Calculated properties

According to r²SCAN, Ni₆IrPt (P4/mmm) (lattice fixed to that of Rh₆IrPt) has a mean distance to the nearest neighbour of 2.679 Å and a mean distance from the Ni site to its 12 nearest neighbours of 2.707 Å.
According to PBEsol, Re4Fe2PtNi3 (P4mm) (on the lattice of Mn4Fe2PtNi3) has a mean distance to the nearest neighbour of 2.441 Å and a mean distance from the Re site to its first shell of neighbours of 2.591 Å.
At the r²SCAN level, ZrTiFe₂Ir₂In₂ (P-4m2) (lattice fixed to that of ZrTiFe₂Ir₂Al₂) shows a mean distance to the nearest neighbour of 2.612 Å and a mean distance from the In site to its 8 nearest neighbours of 2.628 Å.
At the r²SCAN level, anti-CdI2-type Ti₂O (+1% uniaxial deformation along [0001], cell otherwise fixed) shows a mean distance to the nearest neighbour of 2.154 Å, a shortest distance from O to its first shell of neighbours of 2.154 Å and a longest distance from O to its first shell of neighbours of 2.154 Å.
At the HSE06 level, SrGeF (R-3m) (+2.25% [1-100]/[11-20] shear strain) shows a mean distance to the nearest neighbour of 2.522 Å, a shortest distance from Sr to its first shell of neighbours of 2.509 Å and a longest distance from Sr to its first shell of neighbours of 2.534 Å.
At the r²SCAN level, sellaite (MgF₂) (biaxially strained by +3% in the (110) plane, cell otherwise fixed) shows a mean distance to the nearest neighbour of 2.015 Å, a shortest distance from F to its first shell of neighbours of 1.990 Å and a longest distance from F to its first shell of neighbours of 2.050 Å.
According to r²SCAN+D3(BJ), HfTaTeSSe2 (C2/m) (+1.6% biaxial strain in the (010) plane, other dimensions held) has a mean distance to the nearest neighbour of 2.604 Å, a shortest distance from Te to its first shell of neighbours of 2.806 Å and a longest distance from Te to its first shell of neighbours of 2.844 Å.
At the r²SCAN level, BaSrAgCuO4 (Pmmm) (+3.6% shear strain between [100] and [001]) shows a mean distance to the nearest neighbour of 2.144 Å, a shortest distance from Ag to its first shell of neighbours of 2.194 Å and a longest distance from Ag to its first shell of neighbours of 2.194 Å.
According to r²SCAN, Ti₃CoPt₂Si₃ (P3m1) (biaxially strained by +2% in the (0001) plane, cell otherwise fixed) has a mean distance to the nearest neighbour of 2.493 Å, a shortest distance from Co to its first shell of neighbours of 2.433 Å and a longest distance from Co to its first shell of neighbours of 2.742 Å.
According to HSE06, NaLi3Au4Br8 (R-3m) (+2.4% biaxial strain in the (0001) plane, other dimensions held) has a mean distance to the nearest neighbour of 2.522 Å, a shortest distance from Li to its first shell of neighbours of 2.806 Å and a longest distance from Li to its first shell of neighbours of 2.860 Å.
According to r²SCAN, Ni₂B (I4/mcm) (+4.5% [001]/[100] shear strain) has a mean distance to the nearest neighbour of 2.079 Å, a shortest distance from B to its first shell of neighbours of 2.079 Å and a longest distance from B to its first shell of neighbours of 2.147 Å.
At the PBEsol level, orthoenstatite MgSiO₃ (+1.5% [010]/[001] shear strain) shows a mean distance to the nearest neighbour of 1.699 Å, a shortest distance from Si to its first shell of neighbours of 1.596 Å and a longest distance from Si to its first shell of neighbours of 1.690 Å.
According to PBEsol, FeNbGe2 (Pmmn) (spins 90° spiral) has a mean distance to the nearest neighbour of 2.541 Å.
At the PBEsol level, Chevrel-phase NpMo₆Se₈ (biaxially strained by +1.5% in the (0001) plane, cell otherwise fixed) shows a mean distance to the nearest neighbour of 2.553 Å, a shortest distance from Se to its first shell of neighbours of 2.510 Å and a longest distance from Se to its first shell of neighbours of 3.050 Å.
At the r²SCAN level, RhAgCu₅Al (Pmm2) (+2.25% [010]/[001] shear strain) shows a mean distance to the nearest neighbour of 2.535 Å, a shortest distance from Ag to its first shell of neighbours of 2.585 Å and a longest distance from Ag to its first shell of neighbours of 2.728 Å.
At the r²SCAN level, In₅Al₂Sb₇ (I-4m2) (lattice fixed to that of Ga₅Al₂Sb₇) shows a mean distance to the nearest neighbour of 2.654 Å and a mean distance from the In site to its 4 nearest neighbours of 2.696 Å.
According to r²SCAN, Ni₂Ge (P-62m) (biaxially strained by +2% in the (0001) plane, cell otherwise fixed) has a mean distance to the nearest neighbour of 2.403 Å, a shortest distance from Ge to its first shell of neighbours of 2.362 Å and a longest distance from Ge to its first shell of neighbours of 2.535 Å.
At the PBEsol level, Zr3HfO8 (Pmm2) (+4.5% shear strain between [100] and [010]) shows a mean distance to the nearest neighbour of 2.068 Å, a shortest distance from Hf to its first shell of neighbours of 2.060 Å and a longest distance from Hf to its first shell of neighbours of 2.060 Å.
At the PBEsol level, FePd₂Au (P4/mmm) (120° spiral magnetic order) shows a mean distance to the nearest neighbour of 2.642 Å.
At the r²SCAN level, Lu₃ScGe₄ (Cm) (biaxially strained by +2% in the (010) plane, cell otherwise fixed) shows a mean distance to the nearest neighbour of 2.782 Å, a shortest distance from Ge to its first shell of neighbours of 2.672 Å and a longest distance from Ge to its first shell of neighbours of 3.211 Å.
At the PBEsol level, ErTiSi (P4/nmm) (biaxially strained by +2.4% in the (110) plane, cell otherwise fixed) shows a mean distance to the nearest neighbour of 2.766 Å, a shortest distance from Si to its first shell of neighbours of 2.681 Å and a longest distance from Si to its first shell of neighbours of 3.345 Å.
According to r²SCAN, Hf3Ge2 (P4/mbm) (+2.25% shear strain between [001] and [110]) has a mean distance to the nearest neighbour of 2.697 Å, a shortest distance from Ge to its first shell of neighbours of 2.631 Å and a longest distance from Ge to its first shell of neighbours of 2.873 Å.
At the r²SCAN level, Cu₈GaGe₂ (Immm) (lattice fixed to that of Ni₈GaGe₂) shows a mean distance to the nearest neighbour of 2.394 Å and a mean distance from the Cu site to its first shell of neighbours of 2.532 Å.
According to PBEsol, Er₂SbSe (R-3m) (lattice fixed to that of Sc₂SbSe) has a mean distance to the nearest neighbour of 2.771 Å and a mean distance from the Er site to its 6 nearest neighbours of 2.801 Å.
At the r²SCAN level, Nb₂PtPd₃ (Pmm2) (biaxially strained by +1.5% in the (100) plane, cell otherwise fixed) shows a mean distance to the nearest neighbour of 2.818 Å, a shortest distance from Pt to its first shell of neighbours of 2.814 Å and a longest distance from Pt to its first shell of neighbours of 2.876 Å.
According to r²SCAN, K₂BaMnV₂O₈ (P-3m1) (biaxially strained by +2% in the (11-20) plane, cell otherwise fixed) has a mean distance to the nearest neighbour of 1.964 Å, a shortest distance from V to its first shell of neighbours of 1.685 Å and a longest distance from V to its first shell of neighbours of 1.739 Å.
At the r²SCAN level, Mo₄WAl (C2/m) (biaxially strained by +2% in the (001) plane, cell otherwise fixed) shows a mean distance to the nearest neighbour of 2.716 Å, a shortest distance from Mo to its first shell of neighbours of 2.685 Å and a longest distance from Mo to its first shell of neighbours of 3.279 Å.
According to r²SCAN, WMoP₂Sb₂ (Cm) (biaxially strained by +2.4% in the (001) plane, cell otherwise fixed) has a mean distance to the nearest neighbour of 2.537 Å, a shortest distance from W to its first shell of neighbours of 2.525 Å and a longest distance from W to its first shell of neighbours of 2.884 Å.
At the r²SCAN level, Hf₂IrSi₂ (P4/mbm) (+4.5% [100]/[001] shear strain) shows a mean distance to the nearest neighbour of 2.499 Å, a shortest distance from Hf to its first shell of neighbours of 2.666 Å and a longest distance from Hf to its first shell of neighbours of 3.274 Å.
At the r²SCAN level, ZrNbFe₂P₂ (Pmn2₁) (+1.5% [001]/[010] shear strain) shows a mean distance to the nearest neighbour of 2.368 Å, a shortest distance from Fe to its first shell of neighbours of 2.222 Å and a longest distance from Fe to its first shell of neighbours of 2.485 Å.
According to r²SCAN+D3(BJ), TiZr2S5Se (Cm) (-2.25% biaxial strain in the (001) plane, other dimensions held) has a mean distance to the nearest neighbour of 2.490 Å, a shortest distance from S to its first shell of neighbours of 2.417 Å and a longest distance from S to its first shell of neighbours of 2.565 Å.
At the PBEsol level, cinnabar CdTe (P3121) (+3% shear strain between [11-20] and [1-100]) shows a mean distance to the nearest neighbour of 2.820 Å, a shortest distance from Cd to its first shell of neighbours of 2.817 Å and a longest distance from Cd to its first shell of neighbours of 2.840 Å.